DFT results

compound & system & method & remark & result \\
\hline
substitutional chlorine impurity (Cl_O) in amorphous In-Ga-Zn-O of composition In:Ga:Zn = 4:2:3 & at an O site originally bonded to Ga at 1.89 Å, Ga at 1.92 Å, In at 2.29 Å, In at 2.30 Å & r²SCAN & a learned potential made the glass; not checked against measurements; one site in one model & reaction energy for filling the oxygen vacancy with ½Cl2 (charge state 0 → +1, Fermi level at the CBM, negative if favorable) -2.02 eV; reaction energy for filling the oxygen vacancy with ½Cl2 (charge state +2 → +1, Fermi level at the CBM, negative if favorable) -0.86 eV \\
N_O defect in amorphous In2O3 & at an O site originally bonded to In at 2.12 Å, In at 2.12 Å, In at 2.18 Å, In at 2.25 Å & HISS & a learned potential made the glass; not checked against measurements, and a related check on crystals missed; one site in one model & reaction energy for filling the oxygen vacancy with ½N2 (charge state 0 → -1, Fermi level at the CBM, negative if favorable) -0.43 eV; reaction energy for filling the oxygen vacancy with ½N2 (charge state +2 → -1, Fermi level at the CBM, negative if favorable) -0.25 eV \\
nitrogen substituting for oxygen in amorphous InGaZnO4 with a low density of 4.75 g/cm³ & at an O site originally bonded to Ga at 1.83 Å, In at 2.10 Å, In at 2.21 Å & DD-PBE0 & a learned potential made the glass; not checked against measurements, and a related check on crystals missed; one site in one model & reaction energy for filling the oxygen vacancy with ½N2 (charge state 0 → -1, Fermi level at the CBM, negative if favorable) 0.16 eV; reaction energy for filling the oxygen vacancy with ½N2 (charge state +2 → -1, Fermi level at the CBM, negative if favorable) -2.51 eV \\
chlorine incorporated in place of oxygen in an amorphous In-Zn-O network (In-to-Zn ratio of 5 to 1) & at an O site originally bonded to Zn at 1.90 Å, In at 2.09 Å, In at 2.22 Å & HSE06 (relaxed in HSE06) & a learned potential made the glass; not checked against measurements; one site in one model & reaction energy for filling the oxygen vacancy with ½Cl2 (charge state 0 → +1, Fermi level at the CBM, negative if favorable) -3.69 eV; reaction energy for filling the oxygen vacancy with ½Cl2 (charge state +2 → +1, Fermi level at the CBM, negative if favorable) -0.77 eV \\
substitutional nitrogen impurity (N_O) in amorphous In-Ga-Zn-O of composition In:Ga:Zn = 2:1:1 & at an O site originally bonded to Ga at 1.83 Å, Ga at 1.88 Å, In at 2.12 Å & r²SCAN & a learned potential made the glass; not checked against measurements, and a related check on crystals missed; one site in one model & reaction energy for filling the oxygen vacancy with ½N2 (charge state 0 → -1, Fermi level at the CBM, negative if favorable) 0.12 eV; reaction energy for filling the oxygen vacancy with ½N2 (charge state +2 → -1, Fermi level at the CBM, negative if favorable) 1.00 eV \\
substitutional nitrogen impurity (N_O) in amorphous In-Ga-Zn-O of composition In:Ga:Zn = 1:4:1 & at an O site originally bonded to Ga at 1.85 Å, Ga at 1.90 Å, Ga at 2.13 Å, Zn at 2.20 Å & r²SCAN & a learned potential made the glass; not checked against measurements, and a related check on crystals missed; one site in one model & reaction energy for filling the oxygen vacancy with ½N2 (charge state 0 → -1, Fermi level at the CBM, negative if favorable) -0.07 eV; reaction energy for filling the oxygen vacancy with ½N2 (charge state +2 → -1, Fermi level at the CBM, negative if favorable) 0.14 eV \\
nitrogen incorporated in place of oxygen in an amorphous In-Ga-O network (In-to-Ga ratio of 1 to 1) & at an O site originally bonded to Ga at 1.84 Å, Ga at 1.86 Å, In at 2.08 Å & DD-PBE0 & a learned potential made the glass; not checked against measurements, and a related check on crystals missed; one site in one model & reaction energy for filling the oxygen vacancy with ½N2 (charge state 0 → -1, Fermi level at the CBM, negative if favorable) 0.10 eV; reaction energy for filling the oxygen vacancy with ½N2 (charge state +2 → -1, Fermi level at the CBM, negative if favorable) 0.15 eV \\
chlorine incorporated in place of oxygen in an amorphous In-Zn-O network (In-to-Zn ratio of 1 to 3) & at an O site originally bonded to Zn at 1.92 Å, Zn at 2.15 Å, In at 2.17 Å, In at 2.43 Å & HISS & a learned potential made the glass; not checked against measurements; one site in one model & reaction energy for filling the oxygen vacancy with ½Cl2 (charge state 0 → +1, Fermi level at the CBM, negative if favorable) -1.72 eV; reaction energy for filling the oxygen vacancy with ½Cl2 (charge state +2 → +1, Fermi level at the CBM, negative if favorable) -2.16 eV \\
substitutional nitrogen impurity (N_O) in amorphous In-Ga-Zn-O of composition In:Ga:Zn = 1:2:1 & at an O site originally bonded to Ga at 1.85 Å, Ga at 1.86 Å, In at 2.22 Å & HISS & a learned potential made the glass; not checked against measurements, and a related check on crystals missed; one site in one model; includes a lasting rearrangement of the glass & reaction energy for filling the oxygen vacancy with ½N2 (charge state 0 → -1, Fermi level at the CBM, negative if favorable) -1.01 eV; reaction energy for filling the oxygen vacancy with ½N2 (charge state +2 → -1, Fermi level at the CBM, negative if favorable) -1.00 eV \\
N on O's site in amorphous Ga-Zn oxide (Ga:Zn = 2:1) & at an O site originally bonded to Ga at 1.85 Å, Ga at 1.90 Å, Ga at 1.90 Å & HISS & a learned potential made the glass; not checked against measurements, and a related check on crystals missed; one site in one model & reaction energy for filling the oxygen vacancy with ½N2 (charge state 0 → -1, Fermi level at the CBM, negative if favorable) -1.41 eV; reaction energy for filling the oxygen vacancy with ½N2 (charge state +2 → -1, Fermi level at the CBM, negative if favorable) -3.59 eV \\
substitutional fluorine impurity (F_O) in amorphous In-Ga-Zn-O of composition In:Ga:Zn = 2:1:3 & mean over sites & HSE06 & a learned potential made the glass; not checked against measurements; the sites that gave a value needn't be typical & reaction energy for filling the oxygen vacancy with ½F2 (charge state +2 → +1, Fermi level at the CBM, negative if favorable) -4.32 eV \\
substitutional fluorine impurity (F_O) in amorphous In-Ga-Zn-O of composition In:Ga:Zn = 1:1:2 & at an O site originally bonded to Zn at 1.94 Å, Zn at 2.00 Å, In at 2.12 Å, Ga at 2.14 Å & DD-PBE0 & a learned potential made the glass; not checked against measurements; one site in one model; includes a lasting rearrangement of the glass & reaction energy for filling the oxygen vacancy with ½F2 (charge state 0 → +1, Fermi level at the CBM, negative if favorable) -3.58 eV; reaction energy for filling the oxygen vacancy with ½F2 (charge state +2 → +1, Fermi level at the CBM, negative if favorable) -5.57 eV \\
N_O defect in amorphous Ga2O3 & at an O site originally bonded to Ga at 1.90 Å, Ga at 1.90 Å, Ga at 1.98 Å & HISS & a learned potential made the glass; not checked against measurements, and a related check on crystals missed; one site in one model & reaction energy for filling the oxygen vacancy with ½N2 (charge state 0 → -1, Fermi level at the CBM, negative if favorable) -1.45 eV; reaction energy for filling the oxygen vacancy with ½N2 (charge state +2 → -1, Fermi level at the CBM, negative if favorable) -3.53 eV \\
nitrogen incorporated in place of oxygen in an amorphous In-Ga-O network (In-to-Ga ratio of 1 to 5) & at an O site originally bonded to Ga at 1.87 Å, Ga at 1.91 Å, Ga at 1.92 Å & DD-PBE0 & a learned potential made the glass; not checked against measurements, and a related check on crystals missed; one site in one model & reaction energy for filling the oxygen vacancy with ½N2 (charge state 0 → -1, Fermi level at the CBM, negative if favorable) -0.80 eV; reaction energy for filling the oxygen vacancy with ½N2 (charge state +2 → -1, Fermi level at the CBM, negative if favorable) -1.43 eV \\
substitutional fluorine impurity (F_O) in amorphous In-Ga-Zn-O of composition In:Ga:Zn = 1:3:6 & at an O site originally bonded to Ga at 1.82 Å, Ga at 1.90 Å, Zn at 2.02 Å & DD-PBE0 & a learned potential made the glass; not checked against measurements; one site in one model & reaction energy for filling the oxygen vacancy with ½F2 (charge state 0 → +1, Fermi level at the CBM, negative if favorable) -3.77 eV; reaction energy for filling the oxygen vacancy with ½F2 (charge state +2 → +1, Fermi level at the CBM, negative if favorable) -5.30 eV \\
nitrogen incorporated in place of oxygen in an amorphous Ga-Zn-O network (Ga-to-Zn ratio of 5 to 1) & at an O site originally bonded to Ga at 1.84 Å, Ga at 1.86 Å, Zn at 2.03 Å & HSE06 & a learned potential made the glass; not checked against measurements, and a related check on crystals missed; one site in one model & reaction energy for filling the oxygen vacancy with ½N2 (charge state 0 → -1, Fermi level at the CBM, negative if favorable) -0.70 eV; reaction energy for filling the oxygen vacancy with ½N2 (charge state +2 → -1, Fermi level at the CBM, negative if favorable) -2.45 eV \\